With PBEsol, we obtain for shandite-type Ni$_{3}$In$_{2}$Se$_{2}$ an incompressibility of 88 GPa.
With r²SCAN, we obtain for Fe2CoRh [Pmma] a mass density of 9.09 g/cc, a decomposition energy ΔE$_{d}$ (compound minus competing phases) of 21 meV per atom, an atomization energy per atom of 5.08 eV/atom and a density of states at the Fermi level of 0.59 per eV per atom.